First-principles data

r2SCAN meta-GGA run on Zr4Co [Ibam], (010) surface, 18.9 Å film finished: surface energy = 1.55 J/m²
PET-OMat-S (machine-learned potential) run on LaMn2SiN [#63] (remark: not the ground state) finished: volume = 14.7 Å³ per atom
MACE-MPA-0 (machine-learned potential) run on monoclinic tantalum ditelluride [#12], Hf(Ta) defect (site 1 of 2), 1 of 9 replaced (remark: doubtful: it includes the strain energy of another functional's geometry) finished: substitution energy = -1.01 eV
r2SCAN meta-GGA run on W3MoCrN5 [#156], Bi(Mo) defect, 1 of 4 replaced (remark: doubtful) finished: substitution energy = 2.15 eV
optB88-vdW run on Al3P2As [#115], Pb(Al) defect (site 4 of 4), 1 of 24 replaced (remark: doubtful) finished: net spin moment of the cell = 0.000 μB, largest spin moment on one atom = 0.000 μB
HISS+SOC run on (11-20)-oriented ZrTa2SiC4 surface [#156], slab thickness = 6.7 Å finished: computed band gap = 0.93 eV
r2SCAN meta-GGA run on chalcopyrite MgSiP2 [I-42d], Cu substituting for Mg, 1 in 16 finished: lattice constant a = 5.702 Å, lattice constant c = 10.17 Å, mean distance from the doped site to its 4 nearest neighbours = 2.363 Å, change in volume per atom = -0.923 %
r2SCAN meta-GGA run on Sr2Au4CuSi3 [P-4m2] finished: density of states within about 0.4 eV of the Fermi level = 0.331 states/eV per atom
HSE06 hybrid DFT run on KGaH [#12] (remark: doubtful: the run may have ended in a false, metastable or unconverged electronic or spin state) finished: computed gap between filled and empty levels = 0.044 eV
r2SCAN meta-GGA run on Zr4RhGa [I422] finished: lattice constant a = 6.682 Å, lattice constant c = 5.351 Å
HSE12s run on (10-10)-oriented InSnBr3 surface [#148], slab thickness = 4.5 Å finished: computed band gap = 3.54 eV
HSEsol run on LaMnFeSi2 [I-4m2], (100) surface, 4.0 Å film finished: work function = 3.42 eV
MACE-MPA-0 (machine-learned potential) run on FeCoPtNi [#160] (remark: doubtful: the cell is unstable against strain in DFT) finished: elastic constant C44 = 56.98 GPa, Poisson's ratio (Hill average) = 0.327, longitudinal speed of sound in a polycrystal = 4.919 km/s, transverse speed of sound in a polycrystal = 2.493 km/s, elastic Debye temperature = 355.6 K
r²SCAN+D3(BJ) run on Sr6Ga5N [R-3c] finished: density of states within about 0.4 eV of the Fermi level = 0.403 states/eV per atom
vdW-DF-cx+U+SOC run on CoBr2 (cobalt(II) bromide) [#164], sheet, number of layers: 2 finished: ionization potential = 6.56 eV
r²SCAN+rVV10 run on HfSn2Pt2S10 [#156], Sb(Sn) defect (site 1 of 2), 1 of 6 replaced finished: lattice constant a = 3.610 Å, lattice constant c = 28.13 Å, mean distance from the doped site to its 6 nearest neighbours = 2.608 Å, change in volume per atom = 0.392 %
r2SCAN meta-GGA run on FeB2 (iron diboride) [#194], (10-10) surface, slab thickness = 9.6 Å finished: net magnetic moment = 0.18 μB per atom
r2SCAN meta-GGA run on TaW5As6 [#38] finished: density = 13.35 g/cm³, mean distance to the nearest neighbour = 2.581 Å, lattice constant a = 12.96 Å, lattice constant b = 3.274 Å, lattice constant c = 9.085 Å, mean distance from W to its 5 nearest neighbours = 2.612 Å
r2SCAN meta-GGA run on TaNbC [P3m1], neutral Ta vacancy, 27-atom cell finished: density of states within about 0.4 eV of the Fermi level = 0.421 states/eV per atom
HSE06 hybrid DFT run on (110)-oriented HfIr2Zn surface [#225], slab thickness = 4.4 Å (remark: doubtful: it includes the strain energy of another functional's geometry) finished: surface energy = 2.17 J/m²
r²SCAN+D3(BJ) run on Ag2HfCl6, neutral V(Hf) defect in a sheet, 36-atom host supercell finished: net spin moment of the cell = 4 μB, largest spin moment on one atom = 0.269 μB
WC run on RbSb [#14] finished: computed smallest direct gap = 0.632 eV [expt.: RbSb (P212121): band gap 0.88 eV]
r2SCAN meta-GGA run on MoMnFeAl [#216] finished: density of states within about 0.4 eV of the Fermi level = 0.473 states/eV per atom
GGA-PBEsol run on AlB2P2As [Cmc21], neutral B-on-As antisite, 72-atom cell, from the pure elements (remark: doubtful: it relaxed to a cell whose proportions differ from the given one's by over 8%) finished: formation energy = 1.54 eV
DFT-LDA run on IrNiCu2 [P4mm], (110) surface, 9.2 Å film finished: computed band gap = 0.00 eV
PBEsol+DMFT run on Sr2Ir3Rh [#166] finished: largest lasting moment of a d shell in the paramagnet = 0.097 μB, largest instantaneous moment of a d shell = 1.157 μB, mass enhancement of the quasiparticles = 1.043
DFT-LDA run on RbK2SbBr6 [#146], S(Br) defect (site 2 of 2), 1 of 18 replaced finished: net spin moment of the cell = 1 μB, largest spin moment on one atom = 0.201 μB
r²SCAN+D4 run on Ca2Al2Se5 [P-3m1], In substituting for Al, 1 in 8 (remark: doubtful: it includes the strain energy of another functional's geometry) finished: substitution energy = 0.61 eV
r2SCAN meta-GGA run on Sr2YS3 [#164] finished: volume = 24.9 Å³ per atom
r²SCAN+rVV10 run on Ca3N2 [C2/m], (100) surface, 12.1 Å film finished: electron affinity = 2.01 eV
rVV10 run on TaMoS3Se [Cm], I substituting for S (site 1 of 3), 1 in 18 finished: substitution energy = 0.70 eV
MS0 run on (110)-oriented Fr2Pd3Te4 surface [#69], slab thickness = 6.0 Å (remark: doubtful: it includes the strain energy of another functional's geometry) finished: surface energy = 0.52 J/m²